{"formula": "LiCa2Ag3", "sg": "P-3m1", "xc": "DFT-r2SCAN", "remark": "doubtful: the cell and its end members may not have kept one structure", "mixing energy relative to LiAg and CaAg in the Pm3̄m structure [meV/atom]": 43}